According to r2SCAN+rVV10, the reaction O-H* + SiH3(NiPr2) → O-SiH2(NiPr2)* + H2 (SiH3(NiPr2) = (diisopropylamino)silane) on methylated a-SiO2 (SiOCH model) with 2.8 Si-CH3 and 1.4 OH per nm² (1.45 nm² cell) (remark: this method missed its lab check on barriers; one patch of a glass that a learned potential made; the slab may have a lower form) has an activation energy from the adsorbed state of 1.60 eV and an apparent barrier (transition state vs. separated reactants) of 0.84 eV. At the RPBE//r2SCAN+rVV10 level, the etch step (*Si)SiH3 + HCl(g) → *SiH + SiH3Cl(g) (HCl breaking the last Si-Si back bond) on Si(111), with one H on each top Si atom (1.15 nm² cell) (remark: r2SCAN+rVV10 missed its lab check on barriers) shows an activation barrier relative to the adsorbed state of 1.59 eV, an energy of the transition state relative to the isolated reactants of 1.65 eV, an activation energy of the reverse reaction, measured from the adsorbed products of 2.30 eV and an effective activation energy E_a,eff (largest uphill climb from any state to a later one, desorption included) of 1.65 eV.